Within r2SCAN+rVV10, the band of the C-C stretch of CH bonded to two C and Hf (the lower in wavenumber of 2 such; 2 modes per cell) at the reacting site after the step O-Hf(C5H5)2Cl* + H2O → O-Hf(C5H5)2(OH)* + HCl (earlier: HfCp2Cl2 binds at O-H and loses Cl as HCl) on α-cristobalite SiO2(101) with 4.9 single silanols per nm² (1.6 nm² cell) (remark: such values missed their lab check in r2SCAN+rVV10; the product may have lower forms) is found to have a harmonic band position averaged over modes with intensities as weights of 1153 cm-1 and a harmonic band position after H → D exchange of 1094 cm-1.